Q: What does PBEsol + Landauer transport give for F in fcc Ir (at the Σ5 (001) twist GB) (substitutional (Ir replaced), solute loading 2.71 atoms per nm²) (remark: the same calculation in r2SCAN missed its lab check on pure metals' clean boundaries; the solute changed the boundary's structure; may not be converged)?
A: The additional specific resistance due to the solute is 0.138 fΩ m², the specific resistance (resistance × area) is 0.739 fΩ m², the mean probability of electron backscattering at the interface is 60.1 % and the Landauer–Büttiker conductance per unit area is 0.8136 ×10¹⁵ S/m².

Task: estimate the HSE06 hybrid DFT result for a fluorine–silicon defect pair (F_O–Si_Hf) in Hf1 O4 Zr1 [Pc] (polar orthorhombic phase, Hf and Zr in alternate (001) planes, charge 0, spin 1/2, on the O site with 2 Hf and 1 Zr at a mean 2.11 Å, about C1 symmetry, nucleus: F with 1 Hf at 2.07 Å and 1 Zr at 2.19 Å, part of the defect, 2.64 Å from the atom with the most spin) (remark: this charge is never the stable one; in a test radical the isotropic part was over 25% off the all-electron value).
Answer: smallest-magnitude principal value of the ¹⁹F hyperfine tensor 205 MHz, principal value of A(¹⁹F) with the second-largest magnitude 206 MHz, largest-magnitude principal value of the ¹⁹F hyperfine tensor 290 MHz and core-polarization contribution to the isotropic ¹⁹F hyperfine constant -13.9 MHz

Q: What does HSE06-D3(BJ) on r²SCAN+rVV10 geometries give for one O atom on free-standing monolayer h-BN with a 21.8° tilt boundary of pentagons and heptagons, with B-B bonds (the relaxed defect's two sides differ, and one is called the upper) (remark: r2SCAN+rVV10 missed the one such barrier measured; bonds of the sheet break open; partly strain, at r2SCAN+rVV10's lattice constant)?
A: The relative energy ΔE at the permeation TS (vs. free atom) is -4.60 eV, the relative energy at the transition state for passing through the sheet (reference ½ O2) is -1.92 eV and the TS energy for passing through the layer relative to the pristine-layer adatom is -3.20 eV.

Task: estimate the DD-PBE0 result for interstitial H in amorphous In2O3 (in cells of 150 atoms) (150-atom sample no. 5) (remark: a learned potential made the glass; not checked against measurements).
Answer: charge transition level ε(+1/-1) below the CBM using the lowest-energy site of each charge state (-1 state restricted to the hydride) -1.31 eV and EC − ε(+1/-1) with each charge state at its lowest-energy site -1.12 eV

Q: What does HSE06 hybrid DFT give for a gallium–sulfur defect pair (Ga_Si–S_Si) in diamond cubic Si (charge 0, spin 1/2, about C3v symmetry, nucleus: Si with 4 Si at 2.36 Å, 5.88 Å from the atom with the most spin, mean of 3 alike) (remark: probably depends on the cell's size; the isotropic part lacks core polarization)?
A: The isotropic hyperfine constant a(²⁹Si) is -16.5 MHz and the b(²⁹Si) (A∥ = a + 2b) is -0.27 MHz.

Q: What does rev-vdW-DF2 give for the reaction Ru(MeCp)2* + O* → Ru(cyclo[C(CH2)CHCHCHCH])(MeCp)* + OH* on Ru(0001) precovered with 7.5 O per nm² (simulation cell of 1.59 nm² in the surface plane) (remark: this method missed its lab check on clean surfaces' barriers)?
A: The Ea relative to separately adsorbed reactants is 1.62 eV.

Task: estimate the PW6B95-D3(BJ)//ωB97X-D3(BJ) result for the gas-phase oxidative addition MoCp2 + GeH4 → MoH(GeH3)Cp2 (remark: the same calculation in ωB97M-V missed its lab check on activation energies; spin-contaminated).
Answer: enthalpy barrier at 298 K with respect to the free reactants on the singlet potential energy surface 21.1 kJ mol⁻¹

Q: What does HSE06 ΔSCF on r²SCAN+rVV10 geometries give for a C atom (bonded to 3 H and N; C-N 1.50 Å; one of 2 alike) of intact adsorbed SiMe2(NMe2)2 on bare m-HfO2(001) surface (adsorbate coverage of 0.95 per nm²) (remark: its lab check passed, but had no case like this; the surface is metastable, as it has a lower form; a bond of the surface opens)?
A: The C 1s binding energy (referenced to the vacuum level of the adsorbate-free surface, calibrated to one measured line) is 291.31 eV.

Task: estimate the RPBE on r²SCAN geometries result for a struck In lattice atom in As2 Ga1 In1 (CuAu-type ordered zincblende, As_4 first-neighbour shell, 144 atoms, T = 0 K, direction [-0.48 -0.73 1] at 14° to the closest bond, passing 0.6 Å from the As atom 2.5 Å ahead, one MD run with a 10.9 eV recoil) (remark: not checked against measurements).
Answer: E_stored (relaxed defect configuration) 4.49 eV

Task: estimate the PBEsol ΔSCF on HSE06 geometries result for a Si atom (bonded to 3 Si at 2.35 to 2.42 Å; 3.5 Å from the defect's centre; 6.8 Å into the Si from the other interface) at a Si vacancy (charge -2; 8.6 Å into the Si from the interface) in a stack of SiO2/Si(110) (remark: atoms' shifts narrowly missed their lab check; one small model of the interface; the frozen core made Si's shifts 12% too large in test molecules).
Answer: Si 2p core-level shift relative to the same atom in the defect-free structure -0.92 eV, initial-state part of the defect-induced Si 2p BE shift (same atom, with vs. without the defect) -0.76 eV and screening part of the defect-induced Si 2p core-level shift (same atom, with vs. without the defect) -0.16 eV

Task: estimate the HSE06 at r²SCAN's lattice result for a silicon–silicon defect pair (Si_Y–Si_Y) in cubic Y2O3 [Ia-3] (charge +2, C1 symmetry, local vibrational mode: the highest of 8) (remark: its lab check passed, but had no case like this).
Answer: vibrational frequency in the harmonic approximation 858 1/cm

Q: What does RPBE//rev-vdW-DF2 give for the reaction H2O* + O* → 2 OH* on Al/Cu-terminated η2-CuAl(001) (axes b < c < a)?
A: The Ea relative to separately adsorbed reactants is 0.24 eV.

Q: What does ωB97X-D3(BJ) give for the TS of the ligand exchange SiHBr3(g) + SiH4(g) → SiH2Br2(g) + SiH3Br(g) (via the spin-singlet route)?
A: The length of the breaking Si–Br bond is 2.56 Å, the breaking-bond Si-Br MBO is 0.61, the length of the breaking Si–H bond is 1.66 Å, the breaking-bond Si-H MBO is 0.41, the Si···H separation in the nascent bond is 1.57 Å and the Mayer's bond order for the nascent silicon-hydrogen bond is 0.52.

Q: What does r2SCAN meta-GGA give for a Ga atom (bonded to 5 O; 3.47 Å from the defect) at interstitial H (charge -1; as H on metal; nearest metals In at 1.8 Å, In at 1.9 Å, Ga at 2.6 Å, Ga at 3.0 Å and Ga at 3.1 Å) in amorphous In-Ga oxide (In:Ga = 1:2) (remark: not checked against measurements; a learned potential made the glass; usually not the lowest form at this charge; includes a lasting rearrangement of the glass; without the cell's charged background, about 0.2 eV higher per unit of positive charge; with the core hole its sign may differ)?
A: The initial-state chemical shift of the Ga 1s binding energy from its mean in the defect-free film is -0.11 eV and the initial-state chemical shift of the Ga 1s XPS binding energy from the same atom's defect-free value is -0.06 eV.

Q: What does HSE06 hybrid DFT give for nickel substituting for tungsten next to one hydrogen adatom in free-standing monolayer 2H-WS2 (remark: such sites, shapes and spins missed their lab check)?
A: The shortest H–S interatomic distance at charge -1 is 1.35 Å, the vertical distance of H above the outermost atomic plane, charge -1 is 1.11 Å, the Bader partial charge on the H atom, cell charge -1 is -0.02 e, the net spin polarization N_↑ − N_↓ in the -2 charge state is 1 Bohr magnetons, the shortest Ni–S interatomic distance at charge -2 is 2.26 Å and the Bader partial charge on the Ni atom, cell charge -2 is 0.64 e.

Q: What does r²SCAN+rVV10 give for the band of the Al-O stretch of OH bonded to two Al (mixed with the symmetric Mo-F stretch of F bonded to Mo; 3 modes per cell) at the reacting site after the step O-H* + MoF6 → O-MoF5* + HF on α-Al2O3(0001) (hydroxylated, bridging OH: 15.3 nm⁻²) (lateral cell size 1.4 nm²) (remark: the product may have lower forms; less sure, as it couples to atoms that were held)?
A: The contribution of the assigned motion to the band is 54 %.

Q: What does r²SCAN-D4/SMD//B3LYP-D4 give for the aqueous cleavage of the Si-N bond of Si(OSiH3)2(NH2)-NHSiH3 (a cluster model of silicon oxynitride) by HF with H3PO4 (3 further explicit waters, etchant at 1 mol/L, its parts already together, associative path) (remark: this method missed its lab check)?
A: The Gibbs free energy of the third intermediate (adduct) relative to the separated reactants at 25 °C is -76.3 kJ mol⁻¹, the Gibbs free energy change at 25 °C on going from the separated reactants to transition state 4 (breaking of the Si-O bond) is -20.9 kJ mol⁻¹, the ΔG of adduct intermediate IM4 with respect to the separate reactants at 25 °C is -32.5 kJ mol⁻¹, the Gibbs energy of the fifth transition state relative to the separated reactants (Si-O forms, 25 °C) is -5.8 kJ/mol, the Gibbs free energy of the fifth intermediate (adduct) relative to the separated reactants at 25 °C is -48.9 kJ mol⁻¹ and the ΔG(INT6) vs. separated reactants (adduct, 25 °C) is -59.3 kJ mol⁻¹.

Q: What does HISS give for Ti on Ga's site next to a vacancy of O in β-Ga2O3 [C2/m] (on the Ga site with 6 O neighbours at a mean 2.00 Å and the O site with 3 Ga neighbours at a mean 1.87 Å, net spin 1 μB at charge +2 and 0 μB at charge +1, in a metastable form at charge +2) (remark: one charge is never the lowest (negative U); the pair isn't bound at some charges; the host also self-traps holes; such values missed their lab check)?
A: The vertical emission energy for radiative hole capture at charge state +1 is 0.90 eV and the vertical excitation energy from the VBM to the defect level, initial charge state +2 is 3.90 eV.

Task: estimate the rev-vdW-DF2 result for AlCl3 adsorbed on Al-terminated RuAl(100) precovered with 5.6 Cl per nm² (1.07 nm² cell) (remark: the search may have missed a lower arrangement of the layer).
Answer: net charge of the adsorbed species by Bader analysis -0.35 e, ΔΦ (after minus before adsorption) -0.13 eV and highest harmonic vibrational frequency of the adsorbate 474 1/cm

Q: What does GGA-PBEsol give for Sn/Ag(111) (single adatom) (adsorption only, no surface reaction) (remark: the same calculation in r2SCAN+rVV10 missed its lab check; the program warned about an electronic state)?
A: The binding energy relative to the free atom (positive = bound) is 3.19 eV.

Q: What does RPBE at r²SCAN's lattice give for a magnesium–nitrogen defect pair (Mg_Al–N_O) in rhombohedral LaAlO3 [R-3c] (C1 geometry, q = +4)?
A: The ⟨d(N–O)⟩ over 2 O neighbors of the defect N is 1.319 Å and the ⟨d(Mg–O)⟩ over 4 O neighbors of the defect Mg is 1.930 Å.

Q: What does RPBE//rev-vdW-DF2 give for the reaction Zr(C2H5)Cl3(a) + H(a) → ZrCl3(a) + C2H6(a) on Al-terminated (110) D0₂₃-ZrAl3 (remark: the saddle is only one stage's, and another may be higher; DFT didn't follow the whole path)?
A: The Ea relative to separately adsorbed reactants is 0.59 eV.

Q: What does HSE06 hybrid DFT give for C on Hf's site near the interface of amorphous HfO2 on amorphous SiO2 (0.1 Å into the amorphous SiO2 from interface 2, at a site bonded to 7 O) (remark: one site in one model; includes a wider rearrangement of the stack; not converged with the cell's size; this method missed its lab check)?
A: The effective electron correlation energy, U_eff, of the defect in charge state 0 is 4.00 eV, the effective electron correlation energy, U_eff, of the defect in charge state -1 is -1.89 eV, the effective electron correlation energy, U_eff, of the defect in charge state -2 is 2.51 eV and the effective electron correlation energy, U_eff, of the defect in charge state -3 is -1.08 eV.

Q: What does rev-vdW-DF2 give for the band of the Si-O stretch of OH bonded to Si (mixed with the motion of the slab's own bonds; bend of OH bonded to Si; 5 modes per cell) at the reacting site before the step O-Ru(C5H5)* + HCOOH → O-Ru(O2CH)* + CpH (earlier: RuCp2 binds at O-H and loses Cp as CpH) on hydroxylated (101) face of α-cristobalite SiO2 with 4.9 OH nm⁻² present as single silanols (lateral cell size 1.6 nm²)?
A: The mean length of the bonds involved in the stretch is 1.644 Å.

Q: What does G0W0@ωB97X-D3(BJ)//ωB97X-D3(BJ) give for gaseous GaH2(OiPr) (name: dihydrido(isopropoxo)gallium) (remark: not checked against measurements)?
A: The vertical ionization energy from occupied level 8 (counted from the HOMO, degenerate levels as one) is 14.6 eV, the vertical ionization energy from occupied level 9 (counted from the HOMO, degenerate levels as one) is 14.7 eV, the vertical ionization energy from occupied level 10 (counted from the HOMO, degenerate levels as one) is 15.4 eV, the vertical ionization energy from occupied level 11 (counted from the HOMO, degenerate levels as one) is 16.9 eV, the vertical ionization energy from occupied level 12 (counted from the HOMO, degenerate levels as one) is 19.1 eV and the vertical ionization energy from occupied level 13 (counted from the HOMO, degenerate levels as one) is 22.4 eV.

Task: estimate the r²SCAN+rVV10 result for the band of the Mo-O stretch of O bonded to Ga and Mo (the higher in wavenumber of 2 such; one mode per cell) at the reacting site after the step O-MoO2Cl* + H2O → O-MoO2(OH)* + HCl (earlier: MoO2Cl2 binds at O-H and loses Cl as HCl) on a-InGaZnO4 (6.9 OH/nm²) (lateral cell size 1.2 nm²) (remark: not checked against measurements; one small patch, and a learned potential made the glass; the product may have lower forms).
Answer: IR band intensity per simulation cell (electric field along the surface normal) 96 km/mol

Task: estimate the HSE06 on r²SCAN geometries result for an O atom (bonded to 1 In and 2 Ga; 3.14 Å from the defect) at an O vacancy (charge 0; the missing O was bonded to 1 In and 2 Ga; nearest metals Ga at 1.1 Å, Ga at 1.7 Å, In at 2.6 Å, In at 3.0 Å and Zn at 3.3 Å) in In-Ga-Zn oxide (amorphous, 2:1:1 metal atomic ratio) (remark: such values missed their lab check; a learned potential made the glass).
Answer: nuclear quadrupole coupling constant C_Q of ¹⁷O -3.99 MHz

Q: What does TASK on r²SCAN+rVV10 geometries give for a short-circuited Pt(110)/HfO2(001)/Pt(110) capacitor with a monoclinic (P21/c) film (thickness 8 cation planes, lattice fixed to that of the polar phase, twofold (a) axis along the long axis of the polar phase, fcc Pt electrodes matched to the film, abrupt single-domain) (remark: not checked against measurements; the electrode is strained by up to 6.2%; an electrode reconstructed)?
A: The magnitude of the out-of-plane electric field in the film is 0.0 MV/cm.

Task: estimate the ωB97X-D3(BJ) result for the TS of the ligand exchange Pt(CH2CHCH2)2(g) + Si2H6(g) → PtH(CH2CHCH2)(g) + CH2CHCH2SiH2SiH3(g) (singlet pathway, elementary step 1 of 2).
Answer: separation of the silicon and carbon atoms between which the reaction forms a bond 3.38 Å and Si–C Mayer BO (bond made in the reaction) 0.03

Q: What does collision-limit rate theory on ωB97M-V//ωB97X-D3(BJ) give for the gas-phase ligand exchange AlF3 + In(CH3)3 → Al(CH3)F2 + In(CH3)2F (remark: not checked against measurements; no saddle was found, and the real rate may be far lower; the pair may be trapped as a complex)?
A: The log10 of an upper limit on the reaction probability per collision at 100 °C in the high-pressure limit is -5.5, the log10 of an upper limit on the reaction probability per collision at 200 °C in the high-pressure limit is -4.2, the log10 of an upper limit on the reaction probability per collision at 300 °C in the high-pressure limit is -3.4 and the log10 of an upper limit on the reaction probability per collision at 400 °C in the high-pressure limit is -2.9.

Q: What does harmonic transition-state theory on optB88-vdW//rev-vdW-DF2 give for the reaction Co(CH2CHCH2)(CO)3* → Co(CH2CHCH)(CO)3* + H* on Co/Si-terminated CoSi(100) precovered with 15.4 H per nm² (1.56 nm² cell) (remark: the same calculation in rev-vdW-DF2 missed its lab check on clean surfaces' barriers; may be too fast, as any rise to the separated fragments isn't counted)?
A: The log₁₀ of the reaction probability per gas-surface collision at 300 °C, without blocking by the layer is -6.0.

Q: What does HSE06 on r²SCAN geometries give for an O atom (bonded to 1 Ga and 3 Zn; 3.96 Å from the defect) at an O vacancy (charge +2; the missing O was bonded to 2 Ga and 1 Zn; nearest metals Ga at 1.9 Å, Zn at 2.6 Å, Ga at 2.6 Å, Ga at 3.3 Å and Zn at 3.4 Å) in In-Ga-Zn oxide (amorphous, 1:3:2 metal atomic ratio) (remark: such values missed their lab check; a learned potential made the glass)?
A: The nuclear quadrupole coupling constant C_Q of ¹⁷O is 3.88 MHz.